Within r²SCAN, the (001) surface of TaNb2Ge6 in C222 (6.7 Å film) is found to have a density of states within about 0.2 eV of the Fermi energy of 0.871 states/eV per atom.

Within rVV10, a thin film exposing the (100) face of La₂IrGe (about 11 Å thick (on the ordered crystal's own axes), with Y for the outermost La) is found to have a density of states within about 0.2 eV of the Fermi energy of 1.006 states/eV per atom.

Within r²SCAN+rVV10, tetragonal Ta₄VMn₅ in P4/mmm, tetragonal is found to have a density of states within about 0.2 eV of the Fermi energy of 0.240 states/eV per atom.

The (100) face of tetragonal La₆AgGa in I4/mmm, tetragonal (13.3 Å film) was studied in LDA, where its density of states within about 0.2 eV of the Fermi energy equals 1.096 states/eV per atom.

The (0001) surface of ZrCu3 in P63/mmc (8.4 Å film) was studied in PBEsol, where its density of states within about 0.2 eV of the Fermi energy equals 0.808 states/eV per atom.

rhombohedral CoNiCu₆ in R3m, rhombohedral was studied in PBEsol, where its density of states within about 0.2 eV of the Fermi energy equals 0.612 states/eV per atom, its spin polarization near the Fermi level equals -47.05 % and its maximum local spin moment equals 1.627 Bohr magnetons.

Within r²SCAN, hexagonal SrPd₂In in P6₃/mmc, hexagonal is found to have a density of states within about 0.2 eV of the Fermi energy of 0.459 states/eV per atom.

A thin film exposing the (112̄0) face of ScMoC₂ (about 8 Å thick (on the ordered crystal's own axes), with Hf for the outermost Sc) was studied in PBEsol, where its density of states within about 0.2 eV of the Fermi energy equals 0.571 states/eV per atom, its spin polarization near the Fermi level equals 2.94 % and its maximum local spin moment equals 0.249 Bohr magnetons.

The (101) face of tetragonal IrPtSn₄ in P4/mmm, tetragonal (7.4 Å film) was studied in r²SCAN+rVV10, where its density of states within about 0.2 eV of the Fermi energy equals 0.340 states/eV per atom.

hexagonal Nb₄NiInC₂ in P6̄m2, hexagonal was studied in PBEsol, where its density of states within about 0.2 eV of the Fermi energy equals 0.511 states/eV per atom, its Voigt–Reuss–Hill shear modulus equals 81.45 GPa, its isotropic Young's modulus in the Voigt–Reuss–Hill (VRH) scheme equals 214.9 GPa, its C11 equals 333.6 GPa, its C12 equals 145.5 GPa and its C13 equals 128.8 GPa.

tetragonal HfZn₈ in I4/mmm, tetragonal was studied in optB86b-vdW, where its density of states within about 0.2 eV of the Fermi energy equals 0.338 states/eV per atom.

The (100) face of tetragonal YPt₃As in I4mm, tetragonal (6.0 Å film) was studied in MS-B86bl, where its density of states within about 0.2 eV of the Fermi energy equals 0.500 states/eV per atom.

The (110) face of tetragonal ZrPdAg in I4mm, tetragonal (12.3 Å film) was studied in TASK, where its density of states within about 0.2 eV of the Fermi energy equals 0.503 states/eV per atom.

The (101̄1) face of rhombohedral Pd₂CuSn₄ in R3̄m, rhombohedral (7.4 Å film) was studied in HSE06, where its density of states within about 0.2 eV of the Fermi energy equals 0.330 states/eV per atom.

Within r²SCAN, the (100) face of tetragonal Fe₃Co in P4/nmm, tetragonal (7.0 Å film) is found to have a density of states within about 0.2 eV of the Fermi energy of 0.619 states/eV per atom, a spin polarization near the Fermi level of -49.90 % and a maximum local spin moment of 3.240 Bohr magnetons.

tetragonal CaCo₂SiP in I4mm, tetragonal was studied in r²SCAN+rVV10, where its density of states within about 0.2 eV of the Fermi energy equals 0.522 states/eV per atom.

Within v2-sregTM, the (100) surface of Ti2MoAl3 in Cmmm (8.1 Å film) is found to have a density of states within about 0.2 eV of the Fermi energy of 0.594 states/eV per atom.

A thin film exposing the (001) face of TiZnBi (about 14 Å thick ({001} on the underlying tetragonal axes), with Sn for the outermost Bi) was studied in SOGGA, where its density of states within about 0.2 eV of the Fermi energy equals 0.640 states/eV per atom.

The (010) surface of Ag4Al3 in Cm (4.4 Å film) was studied in vdW-DF-cx, where its density of states within about 0.2 eV of the Fermi energy equals 0.469 states/eV per atom.

The (010) face of orthorhombic NiPS in Pca2₁, orthorhombic (11.0 Å film) was studied in r²SCAN, where its density of states within about 0.2 eV of the Fermi energy equals 0.515 states/eV per atom.

A thin film exposing the (100) face of Ca₂Ir₂In (about 10 Å thick (on the ordered crystal's own axes), with Sr for the outermost Ca) was studied in r²SCAN, where its density of states within about 0.2 eV of the Fermi energy equals 0.486 states/eV per atom.

RuIrCuAl in P4mm was studied in HISS+SOC, where its density of states within about 0.2 eV of the Fermi energy equals 0.378 states/eV per atom and its mean carrier speed at the Fermi energy equals 4.250 10⁵ m/s.

Within BEEF-vdW, MnCo5Ga4 in P4/mmm is found to have a density of states within about 0.2 eV of the Fermi energy of 0.541 states/eV per atom, a spin polarization near the Fermi level of 42.41 % and a maximum local spin moment of 2.902 Bohr magnetons.

Within vdW-DF, the (100) surface of CaRh2GaGe in P4/nmm (8.3 Å film) is found to have a density of states within about 0.2 eV of the Fermi energy of 0.456 states/eV per atom.